DFT results

| Crystal | Case | Method | Remark | Result |
|---|---|---|---|---|
| reaction Ru(tmm)(CO)3* → Ru(CH2C(CH)CH2)(CO)3* + H* on Ru(0001) precovered with 1.9 tmm per nm² | 1.59 nm² cell, tmm: trimethylenemethane | harmonic transition-state theory on RPBE//rev-vdW-DF2 | may be too fast, as any rise to the separated fragments isn't counted | base-10 logarithm of the forward reaction rate constant in s⁻¹ at 200 °C 9.3; base-10 logarithm of the forward reaction rate constant in s⁻¹ at 300 °C 9.9; base-10 logarithm of the forward reaction rate constant in s⁻¹ at 400 °C 10.4; log10 γ (reaction probability per gas-phase collision with the surface, no blocking by the layer, 300 °C) -6.9 |
| SiClI3* → SiClI2* + I* on the Si-terminated NbSi2(10-12) surface | - | rev-vdW-DF2 | not checked against measurements | reaction energy at infinite separation of the adsorbed species -1.64 eV |
| gas-phase reaction WO(NEtMe)4 → WO(NEtMe)3 + NEtMe | - | PBE0-D3(BJ) | - | interatomic distance from tungsten to the nitrogen atom of the leaving ligand in the reactant 1.991 angstrom; total Wiberg-Mayer bond order to the leaving ligand 0.88; inverse compliance constant of the breaking bond 302 N/m; net Bader charge on the leaving group in the reactant -0.46 e; unrelaxed electronic dissociation energy 355 kJ/mol |
| interstitial O solute at an asymmetric Σ23 40.5° grain boundary in bcc Mo with (5 -14 3)/(-5 -13 6) boundary planes | site ranked 1 of 86 by stability with a machine-learned interatomic potential (1 = most stable), 0.66 solute atoms/nm² | r²SCAN | - | minimum O-Mo distance 2.03 angstrom; net Bader charge of the O solute atom -1.24 e; Voronoi volume of the oxygen solute atom 11.2 Å^3 |